formula & space group & system & functional & remark & result \\
\hline
molybdenum ditelluride & P-6m2 & neutral molybdenum-on-tellurium antisite (site 2 of 4), 48 atoms/cell & HSE06 hybrid DFT & - & calculated energy of the lowest unoccupied state relative to the highest occupied state 0.000 eV \\
antimony selenide & P2$_1$/m & bromine substituting for selenium (site 3 of 3), substituted fraction x = 1/24 & HSE06 hybrid DFT & - & calculated energy of the lowest unoccupied state relative to the highest occupied state 0.000 eV \\
LiH$_3$NI & P2$_1$ & neutral hydrogen vacancy (site 1 of 3), 24 atoms/cell & HSE06+D3(BJ) & - & calculated energy of the lowest unoccupied state relative to the highest occupied state 2.554 eV; total magnetic moment per cell 1 μ_B \\
Cd3HgZn4S8 & Pm & Au substituting for Zn (site 1 of 4), 1 in 8 & HSE06 hybrid DFT & - & calculated energy of the lowest unoccupied state relative to the highest occupied state 0.000 eV \\
KCu$_3$Se$_2$ & C2/m & zinc substituting for copper (9-fold site), substituted fraction x = 1/18 & DFT (PBEsol) & - & calculated energy of the lowest unoccupied state relative to the highest occupied state 0.000 eV \\
Lu2Si2O7 & C2/m & Mn substituting for Lu, 1 in 6 & r2SCAN meta-GGA & - & calculated energy of the lowest unoccupied state relative to the highest occupied state 1.117 eV \\
Sr$_3$VN$_3$ & Cmcm & neutral vanadium vacancy, 28 atoms/cell & r2SCAN meta-GGA & - & calculated energy of the lowest unoccupied state relative to the highest occupied state 0.183 eV \\
In$_7$P$_6$As & P1 & neutral phosphorus-on-indium antisite (site 1 of 7), 28 atoms/cell & PBEsol+D3(BJ) & - & calculated energy of the lowest unoccupied state relative to the highest occupied state 0.000 eV \\
Ga$_3$AlPSb$_3$ & Pmm2 & tin substituting for aluminum, substituted fraction x = 1/4 & AM05 & - & calculated energy of the lowest unoccupied state relative to the highest occupied state 0.000 eV \\
TaMoReS6 & - & neutral Mo-on-S antisite (next to 1 Re and 2 Ta) in a sheet, 27-atom cell & DFT (PBEsol) & - & calculated energy of the lowest unoccupied state relative to the highest occupied state 0.300 eV \\
MgHg$_2$ZnS$_4$ & P3m1 & copper substituting for mercury (site 2 of 2), substituted fraction x = 1/8 & HSE06 hybrid DFT & - & calculated energy of the lowest unoccupied state relative to the highest occupied state 0.000 eV \\
InGa$_5$Al$_2$N$_8$ & P3m1 & neutral copper in an interstitial position, 48 atoms/cell & DD-r2SCANH & - & calculated energy of the lowest unoccupied state relative to the highest occupied state 0.000 eV \\
B20 RuGe & P213 & Sn substituting for Ge, 6.25% Sn & N12 & - & calculated energy of the lowest unoccupied state relative to the highest occupied state 0.109 eV \\
ilmenite-type CuVO$_3$ & R-3 & antimony substituting for copper, substituted fraction x = 1/8 & RS-DDH & doubtful: the step to a band edge, which was taken from another method's bands, may not hold here & calculated energy of the lowest unoccupied state relative to the highest occupied state 0.000 eV \\
InAl3P2Sb2 & R3m & Sn substituting for Sb (next to 4 Al), 1 in 8 & HSE06 hybrid DFT & - & calculated energy of the lowest unoccupied state relative to the highest occupied state 0.000 eV \\
Na3MoCl6 & P-31c & neutral Na vacancy (site 1 of 2), 40-atom cell & HSE06 hybrid DFT & - & calculated energy of the lowest unoccupied state relative to the highest occupied state 1.036 eV; total magnetic moment per cell 11 μ_B; maximum local spin moment 2.330 μ_B \\
Rb4Au2O & C2/m & neutral Rb vacancy (16-fold site), 35-atom cell & HSE06 hybrid DFT & - & calculated energy of the lowest unoccupied state relative to the highest occupied state 0.564 eV; total magnetic moment per cell 1 μ_B; maximum local spin moment 0.096 μ_B \\
HgSnS & P-1 & neutral mercury-on-tin antisite, 36 atoms/cell & DFT-LDA & - & calculated energy of the lowest unoccupied state relative to the highest occupied state 0.000 eV \\
Ga4PAs2Sb & P-4m2 & neutral Sb vacancy, 32-atom cell & DFT (PBEsol) & - & calculated energy of the lowest unoccupied state relative to the highest occupied state 0.000 eV \\
Tl$_4$SiS$_4$ & Cc & cadmium substituting for thallium (site 1 of 4), substituted fraction x = 1/16 & DD-r2SCANH & - & calculated energy of the lowest unoccupied state relative to the highest occupied state 1.244 eV; total magnetic moment per cell 1 μ_B; maximum local spin moment 0.163 μ_B \\
inverse perovskite Ti$_3$InN & - & iron substituting for indium, substituted fraction x = 1/8 & r2SCAN meta-GGA & doubtful: the moment doesn't fit the electron count, so bands are partly filled on this k-mesh & calculated energy of the lowest unoccupied state relative to the highest occupied state 0.000 eV \\
Ag2CdSnS3Se & Cm & - & DFT-LDA & - & calculated energy of the lowest unoccupied state relative to the highest occupied state 0.024 eV \\
magnesium sesquicarbide & Pnnm & bromine substituting for magnesium, substituted fraction x = 1/16 & DD-RSH-CAM & - & calculated energy of the lowest unoccupied state relative to the highest occupied state 1.265 eV; total magnetic moment per cell 1 μ_B; maximum local spin moment 0.163 μ_B \\
paratellurite (tellurium dioxide) & - & phosphorus substituting for oxygen, with 3.12% phosphorus & HSE06 hybrid DFT & - & calculated energy of the lowest unoccupied state relative to the highest occupied state 1.561 eV; total magnetic moment per cell 1 μ_B; maximum local spin moment 0.499 μ_B \\
AgCu2PS4 & Pmn21 & Pd substituting for Cu, 25% Pd & M06-SX & - & calculated energy of the lowest unoccupied state relative to the highest occupied state 1.449 eV; total magnetic moment per cell 0.999 μ_B; maximum local spin moment 0.607 μ_B \\
Rb$_2$FeI$_4$ & P2$_1$ & bromine substituting for iodine (site 1 of 4), substituted fraction x = 1/16 & HSE06 hybrid DFT & - & calculated energy of the lowest unoccupied state relative to the highest occupied state 3.334 eV; total magnetic moment per cell 16 μ_B; maximum local spin moment 3.648 μ_B \\
zirconium pentatelluride & Cmcm & palladium substituting for zirconium, with 25% palladium & r2SCAN+rVV10 & - & calculated energy of the lowest unoccupied state relative to the highest occupied state 0.000 eV \\
MgCrP2O7 & C2 & neutral O vacancy (site 4 of 4), 33-atom cell & TASK & - & calculated energy of the lowest unoccupied state relative to the highest occupied state 1.099 eV \\
gallium(II) sulfide & R-3m & titanium substituting for gallium, substituted fraction x = 1/14 & HSE06+D3(BJ) & - & calculated energy of the lowest unoccupied state relative to the highest occupied state 1.890 eV; total magnetic moment per cell 1 μ_B; maximum local spin moment 0.871 μ_B \\
Sc$_5$Ir$_4$Ga & P4/mmm & neutral scandium-on-iridium antisite (site 1 of 2), 40 atoms/cell & HISS & doubtful: the moment doesn't fit the electron count, so bands are partly filled on this k-mesh & calculated energy of the lowest unoccupied state relative to the highest occupied state 0.000 eV; total magnetic moment per cell 1.5 μ_B; maximum local spin moment 0.647 μ_B \\
zincblende aluminum nitride & - & palladium substituting for aluminum, substituted fraction x = 1/27 & HSE06 hybrid DFT & - & calculated energy of the lowest unoccupied state relative to the highest occupied state 1.624 eV; total magnetic moment per cell 3 μ_B; maximum local spin moment 1.161 μ_B \\
In$_5$Ga$_3$As$_8$ & P3m1 & - & vdW-DF2 & - & calculated energy of the lowest unoccupied state relative to the highest occupied state 0.000 eV \\